First-principles data

adsorbed N2H4 → adsorbed NH2NH + adsorbed H on Ru(10-15) bearing 1.2 adsorbed chd per nm², 1.69 nm² cell, chd: 1,3-cyclohexadiene by optB88-vdW//rev-vdW-DF2 (remark: the same calculation in rev-vdW-DF2 missed its lab check on clean surfaces' barriers; the clean surface's cell may differ in width) → ΔΔE_TS (covered − clean, each vs. gas phase) 0.46 eV
reaction Rh(acac)(cod)* → Rh(acac)* + cod* on Rh(211) precovered with 5.6 Al per nm², 1.78 nm² cell, acac: acetylacetonate, cod: 1,5-cyclooctadiene by RPBE//rev-vdW-DF2 (remark: the clean surface was searched harder than the layer) → ΔΔE_TS (covered − clean, each vs. gas phase) 0.16 eV
reaction Ir(cod)(Cp)* → Ir(cyclo[CCHCHCHCH])(cod)* + H* on Ir(111) precovered with 1.2 (Cp) per nm², 1.61 nm² cell, cod: 1,5-cyclooctadiene by RPBE//rev-vdW-DF2 (remark: it binds differently on the clean surface) → ΔΔE_TS (covered − clean, each vs. gas phase) 0.58 eV
reaction Mo(CH2CHCH2)Cp(CO)2* → Mo(cyclo[CCHCHCHCH])(CH2CHCH2)(CO)2* + H* on Mo(321) precovered with 1.8 (Cp) per nm², surface cell area 1.67 nm² by RPBE//rev-vdW-DF2 (remark: the clean surface was searched harder than the layer) → ΔΔE_TS (covered − clean, each vs. gas phase) 1.24 eV